HSE03 predicts that a (110) thin film of Ba$_{2}$ZnIn (ca. 14 Å thick, outermost barium exchanged for strontium) has an average DOS within approximately ±0.2 eV of the Fermi level of 0.766 states/eV per atom.